Computed values

| formula | space group | case | method | remark | calculated energy band gap [eV] | lab value |
|---|---|---|---|---|---|---|
| In3Cu5O4 | C2 | (001) biaxial strain, ε = +1% | vdW-DF-cx | - | 0.0 | - |
| Zn2SO4 | P2/c | (001) biaxial strain, ε∥ = +1.5%, ε⊥ = 0 | PBE+D3(BJ) | - | 2.4 | - |
| ZrOSe | P4/nmm | - | LDA (VWN) | - | 0.4 | - |
| ordered Si0.5Ge0.5 | Imm2 | - | HSE06 | - | 1.0 | Si0.5Ge0.5 (alloy, amorphous): optical gap 1.43 eV (film, hydrogenated a-Si,Ge:H, about 50 at.% Ge, magnetron sputtered, Tauc plot) |
| PtZrTiS6 | - | two-dimensional (2D) nanosheet | GLLB-SC | - | 1.7 | - |
| SnP (tin monophosphide) | P-6m2 | - | PBEsol | - | 0.0 | - |
| Hf2As2S | P-3m1 | - | HSE06@PBE | - | 0.7 | - |
| BaPbSn2O6 | P4/mmm | - | optB88-vdW | - | 1.2 | - |
| AgNi2Sn | Fm-3m | - | PBEsol | - | 0.0 | - |
| ordered CaBr0.5I1.5 | P3m1 | - | r²SCAN+D3(BJ) | - | 4.1 | - |
| Cs3BrI2 | P4/mmm | - | LDA (VWN) | - | 3.6 | - |
| Pd4GeTi | P-6m2 | - | AM05 | - | 0.0 | - |
| InGaNAs | R3m | under uniaxial strain of +3% in the [11-20] direction | PBEsol | - | 0.0 | - |
| Hf4AuCuAl6 | C2/m | +1% biaxial strain in the (001) plane | PBE | - | 0.0 | - |
| quartz (silica) | P3121 | (0001) biaxial strain, ε = -1% | HSE06@PBE | - | 7.6 | unstrained SiO2 (quartz, P3121): band gap 9.0 eV (approximate) |
| TiS2 (titanium disulfide) | - | two-dimensional (2D) nanosheet | PBE+SOC | doubtful: the gap is so narrow that the bands may be crossed or inverted | 0.0 | - |
| SnSi2Ge3 | Cc | - | GW (G₀W₀@PBE) | - | 0.8 | - |
| YSc3InN5 | R3m | +1.2% biaxial strain in the (0001) plane | PBEsol | - | 0.5 | - |
| cubic potassium hexachlorostannate | - | - | RPBE | - | 2.6 | - |
| W4S7Te | Cm | - | GW (G₀W₀@PBE) | - | 1.3 | - |
| PbTiO3 (lead titanate) | Pm-3m | using the PbZrO3 cell parameters | PBE | - | 1.5 | - |
| ScGaAl2S6 | R3 | - | GW (G₀W₀@PBEsol) | - | 2.8 | - |
| InGa3Al2P6 | P-4m2 | (110) biaxial strain, ε = -3% | PBE0@PBE | - | 2.4 | - |
| Re2SeTe3 | P3m1 | - | r²SCAN+rVV10 | - | 0.0 | - |